Compound; System; Method; Remark; kB T² d ln k_des/dT for molecular desorption at 250 °C [eV]; log10 of the prefactor of molecular desorption in s⁻¹ at 250 °C; log10 of the rate constant for non-dissociative desorption in s⁻¹ at 150 °C; log10 of the rate constant for non-dissociative desorption in s⁻¹ at 250 °C; log10 of the rate constant for non-dissociative desorption in s⁻¹ at 350 °C; log10 of the rate constant for non-dissociative desorption in s⁻¹ at 450 °C
methylated a-SiO₂ representing SiOCH, with surface densities of 2.8 nm⁻² for Si-CH₃ and 1.4 nm⁻² for OH; bis(ethylcyclopentadienyl)ruthenium adsorbed, 1.45 nm² cell; transition-state theory on r2SCAN+rVV10; "not checked against measurements; one patch of a glass that a learned potential made; the slab may have a lower form"; 0.73; 17.3; 8.6; 10.3; 11.4; 12.2